Simulation summary

compound  method  remark  reaction threshold energy from thermochemistry at 0 K [eV]
reaction GaH(NH₂)₂(g) + e⁻ → Ga(NH₂)₂(g) + H⁻(g)  r2SCAN-D4//ωB97X-D3(BJ)  not checked against measurements  2.74
the gas-phase dissociative electron attachment e⁻ + MoS → Mo + S⁻  ωB97M-V//ωB97X-D3(BJ)  not checked against measurements  1.52
the gas-phase ion-pair formation e⁻ + NH2Br → NH2⁺ + Br⁻ + e⁻  r2SCAN-D4//ωB97X-D3(BJ)  not checked against measurements  9.81
MoHCl₄⁺ (rearranged) + H + 2e⁻ channel in the electron ionization of gas-phase MoH₂Cl₄  CCSD(T)//ωB97X-D3(BJ)  not checked against measurements; some of this molecule's thresholds have a large triples correction; the neutral has a lower form  9.81